formula	space group	system	theory	lowest optical phonon at the zone centre (negative if imaginary) [cm⁻¹]
CsNaZnO2	C2/c	-	hybrid DFT (HSE06)	54.29
tetragonal NbSnZr	I4/mmm	+2% biaxial strain in the (110) plane	DFT-PBEsol	82.17